1. tetragonal Pd8Si (space group I4/mmm): r2SCAN meta-GGA plasma energy ħω_p 5.45 eV, square root of the mean-square Fermi velocity 3.74 ×10⁵ m/s, figure of merit ρ0λ 7.57 ×10⁻¹⁶ Ω m², ħω_p,min 5.16 eV, largest principal plasma frequency 6.00 eV, ρλ product along the best axis 6.40 ×10⁻¹⁶ Ω m²
2. RbZn13 (space group Fm-3c): r2SCAN meta-GGA plasma energy ħω_p 3.52 eV, square root of the mean-square Fermi velocity 7.61 ×10⁵ m/s, figure of merit ρ0λ 31.1 ×10⁻¹⁶ Ω m²